Calculated properties

## Gd2O3(110) with a rhombohedral GeTe(11-20) overlayer
r²SCAN+rVV10 with HSE06 band edges results
remark: 4f levels left out
valence band offset ΔEv (positive if lower in Gd2O3): 3.22 eV
conduction band offset ΔEc (positive if lower in Gd2O3): -1.47 eV

## Fm-3m PbSe(111) on R-3m GeSb2Te4(0001)
r²SCAN+rVV10 with HSE06 band edges results
valence band offset ΔEv (positive if lower in GeSb2Te4): 0.391 eV
conduction band offset ΔEc (positive if lower in GeSb2Te4): 0.474 eV

## P3121 BiPO4(0001) on P63/mmc MoTe2(0001), fit 2
r²SCAN+rVV10 with HSE06 band edges results
valence band offset ΔEv (positive if lower in MoTe2): -2.59 eV
conduction band offset ΔEc (positive if lower in MoTe2): 1.28 eV

## trigonal SiO2(10-11) with a Ca4As2O(001) overlayer, lattice match 2
r²SCAN+rVV10 with HSE06 band edges results
valence band offset ΔEv (positive if lower in SiO2): 5.24 eV
conduction band offset ΔEc (positive if lower in SiO2): -0.760 eV

## InGaP2(100) [zincblende (110)] with a tetragonal GeO2(110) overlayer
r²SCAN+rVV10 with HSE06 band edges results
valence band offset ΔEv (positive if lower in InGaP2): -2.07 eV
conduction band offset ΔEc (positive if lower in InGaP2): -0.0967 eV

## Ge(110) with a LiZnP(110) overlayer
r²SCAN+rVV10 with HSE06 band edges results
valence band offset ΔEv (positive if lower in Ge): -0.793 eV
conduction band offset ΔEc (positive if lower in Ge): 0.388 eV

## Ag2SO4(111) with a BAs(110) overlayer, lattice match 2
r²SCAN+rVV10 with HSE06 band edges results
valence band offset ΔEv (positive if lower in Ag2SO4): 1.78 eV
conduction band offset ΔEc (positive if lower in Ag2SO4): 0.375 eV

## WSe2(0001) with an AcCl3(10-10) overlayer
r²SCAN+rVV10 with HSE06 band edges results
valence band offset ΔEv (positive if lower in WSe2): -3.52 eV
conduction band offset ΔEc (positive if lower in WSe2): 1.34 eV

## Cu2MgSiS4(010) with a Ba3P4(010) overlayer
r²SCAN+rVV10 with HSE06 band edges results
valence band offset ΔEv (positive if lower in Cu2MgSiS4): 1.49 eV
conduction band offset ΔEc (positive if lower in Cu2MgSiS4): -0.551 eV

## R-3m RbLaO2(10-14) on Pm-3m SrTiO3(100)
r²SCAN+rVV10 with HSE06 band edges results
valence band offset ΔEv (positive if lower in SrTiO3): -0.451 eV
conduction band offset ΔEc (positive if lower in SrTiO3): 0.959 eV

## Sr2Nb2O7(010) with a cubic PbTiO3(110) overlayer
r²SCAN+rVV10 with HSE06 band edges results
valence band offset ΔEv (positive if lower in Sr2Nb2O7): 1.99 eV
conduction band offset ΔEc (positive if lower in Sr2Nb2O7): 0.649 eV

## CaMoO4(001) with a cubic LaAlO3(100) overlayer
r²SCAN+rVV10 with HSE06 band edges results
valence band offset ΔEv (positive if lower in CaMoO4): 1.88 eV
conduction band offset ΔEc (positive if lower in CaMoO4): 1.93 eV